Task: estimate the r2SCAN result for InBiTa2O8 (P-1) (+1.6% biaxial strain in the (001) plane) (remark: without LO-TO splitting).
Answer: highest-frequency Γ mode without LO–TO splitting 875 cm⁻¹